Simulation summary

With DFT (r2SCAN), we obtain for an In atom (with a share of the trapped electrons; neighbours O at 2.14, 2.16, 2.18, 2.33 and 2.41 Å; nearest metal In at 2.97 Å; 2.78 Å from the defect) at interstitial H (charge -1; as a hydroxyl; nearest metals Zn at 2.5 Å, In at 2.8 Å, Ga at 2.9 Å, In at 2.9 Å and Ga at 3.5 Å) in amorphous InGaZnO4 of low density (4.75 g/cm³) (remark: a learned potential made the glass; it may ionize in a larger cell; metals trap two of the electrons, and in HSE06 such forms are almost never as stable as charge +1; includes a lasting rearrangement of the glass) a change in s-orbital occupation in the atomic sphere relative to the same atom in the defect-free structure of 0.08.